First-principles data

r2SCAN run on Mg2Au5 (C2/c) finished: reflectivity for light of wavelength 450 nm = 66 %, reflectivity for light of wavelength 550 nm = 79 %, reflectivity for light of wavelength 633 nm = 82 %, reflectivity for light of wavelength 650 nm = 82 %
r2SCAN+rVV10 run on ScSe (Cmcm) finished: E_f = -1.7 eV per atom
r2SCAN run on Pd3Cu2Si (Cmmm) finished: color coordinate L* = 81, a* coordinate in CIELAB color space = 0.00, b* coordinate in CIELAB colour space = 7, chroma in the CIE L*a*b* colour space = 7
r2SCAN run on EuNbF6 (R-3m) finished: fully spin-polarised energy range at the top of the valence band = 6.11 eV, fully spin-polarised energy range at the bottom of the conduction band = 0.81 eV
r2SCAN run on Rb2Re3S6 (C2/c) finished: minimum S–S interatomic distance = 2.14 Å, Re–S nearest-neighbor distance = 2.38 Å, Rb–S nearest-neighbor distance = 3.18 Å
r2SCAN run on LaMgIn (P-62m) finished: ρλ product along the least favorable axis = 219 ×10⁻¹⁶ Ω m²
r2SCAN run on Mn2CoAl3 (P4/mmm) finished: max. atomic-sphere spin moment m_s = 3.11 Bohr magnetons
HSE06 run on Cu2HfTeSeS (C2/m) finished: computed min. direct gap = 1.07 eV, computed energy gap including spin-orbit interaction = 0.70 eV, computed minimum vertical band gap in the presence of SOC = 0.99 eV
r2SCAN+U run on Sm3Fe5O12 (Ia-3d) (remark: 4f levels left out) finished: hull distance = 0.0 meV per atom, density ρ = 6.21 g/cm3, total magnetic moment without the 4f contribution = 5 μB per formula unit; vs observed: density 6.23 g/cm³ (garnet, X-ray density)
r2SCAN run on Sc2Rh5GeB2 (P4/mbm) finished: unscreened Drude ħω_p = 2.95 eV, lowest unscreened intraband plasma energy over electric-field directions = 1.61 eV, lowest plasmon energy = 13.51 eV, solar absorptance α_s (opaque) = 47 %, fraction of daylight transmitted by a 10-nm-thick film = 23 %, width of the energy range where the principal components of Re ε differ in sign = 0.00 eV
r2SCAN run on MgZrZn3 (Cmcm) finished: E_f = -0.2 eV per atom
r2SCAN run on Ce6CrSi2S14 (P1) finished: net magnetization = 0.22 T
r2SCAN + spin-orbit coupling run on SrLaMgTaO6 (F-43m) finished: spin splitting of the valence band = 0.00 meV, spin-orbit-induced spin splitting in the conduction band = 0.00 meV, CB spin-splitting coefficient α = 0.06 eV Å
r2SCAN+U run on Fr2NaMoF6 (Fm-3m) finished: computed bandgap energy = 4.7 eV
r2SCAN run on RhPt3Cu2 (P4/mmm) finished: 4d-projected local density of states at the Fermi level per eV per rhodium atom = 1.40, 5d-projected local density of states at the Fermi level per eV per platinum atom = 0.74, 3d-projected local density of states at the Fermi level per eV per copper atom = 0.33
r2SCAN run on Ni2CoSe2 (Ibam) finished: ħω_p = 2.23 eV, rms electron group velocity at E_F = 2.76 ×10⁵ m/s, resistivity–mean free path product (ρλ) = 29.5 ×10⁻¹⁶ Ω m², minimum plasma frequency = 1.06 eV, highest plasma frequency ω_p in any direction = 2.71 eV, ρλ along the most favorable axis = 20.8 ×10⁻¹⁶ Ω m²